Simulation summary

Formula & Symmetry & System & experiment & Functional & Remark & Ionization energy [eV] \\
\hline
Rb5H4Cl & I4/mmm & (001) surface, 12.4 Å thick & - & PBE & - & 3.62 \\
SrF2 & - & slab model of the (111) surface, around 10 Å in thickness & - & PBE+D3(BJ) & - & 7.66 \\
PtPdSe2S2 & P2_1/c & (001) surface, 11.2 Å thick & - & PBEsol & - & 5.11 \\
Bi2InSbS6 & Cm & two-dimensional crystal, number of layers: 2 & - & TPSS & doubtful & 6.26 \\
BiSbSTe2 & R3m & sheet, 2 layers & - & PBE+D3(BJ) & doubtful & 4.88 \\
zincblende GaAs & F-43m & (110) surface, 10.0 Å thick & ionisation energy = 5.56 eV ((110) face) & PBE & - & 4.90 \\
γ-Y2Si2O7 & P2_1/c & (010) surface, 10.8 Å thick & - & LDA & - & 6.71 \\
T2-MgAl2C2 & P-3m1 & (10-11) surface, 7.9 Å film & - & HSE06@PBE & - & 4.06 \\
trigonal Te & P3121 & (10-11) surface, 9.5 Å film & Te (P3121): ionisation energy = 4.9 eV (photoemission threshold) & HSE06 & - & 4.79 \\
Cd3SSe2 & I-4m2 & (100) surface, 6.5 Å thick & - & revPBE & - & 5.58 \\
SnSb2S2Te2 & R3m & two-dimensional crystal, 1 monolayer & - & LDA & doubtful & 5.38 \\
Ga3AlAs4 & P3m1 & (11-20) surface, 8.0 Å thick & - & WC & - & 5.24 \\
Y3AlN4 & R-3m & (11-20) surface, 8.3 Å thick & - & PBEsol & - & 2.98 \\
ZrSnS4 & C2/m & two-dimensional crystal, 1 monolayer & - & LDA & - & 6.65 \\
WMoS2Se2 & Cm & sheet, 1 layer & - & HSE06@PBE & doubtful & 5.46 \\
YSc2InN4 & I-4m2 & (100) surface, 6.9 Å thick & - & PBEsol & - & 3.76 \\
rocksalt BaSe & Fm-3m & (110) surface, 11.6 Å thick & BaSe (cubic, Fm-3m): ionisation energy = 4.7 eV (298 K, photoelectric threshold) & PBEsol & - & 3.79 \\
beta-Si3N4 & - & (0001) surface, 5.8 Å thick & - & HSE06 & - & 7.03 \\
scheelite-type ZrGeO4 & - & (001) surface, 5.3 Å thick & - & HSE06@PBE & - & 8.70 \\
SnO2 & - & (100) film, about 11 Å thick & - & PBE+D3 & - & 7.45 \\
NaO3Cl & P21/m & (001) surface, 6.2 Å film & - & PBEsol & - & 6.76 \\
BiSb3Te6 & Pm & sheet, 2 layers & - & HSE06 & - & 4.90 \\
ST12 Ge & - & (001) surface, 7.2 Å layer with hydrogen surface passivation & - & r²SCAN & - & 5.37 \\
SiGe2N4 & P2_1/m & (010) surface, 6.0 Å thick & - & r²SCAN & - & 6.40 \\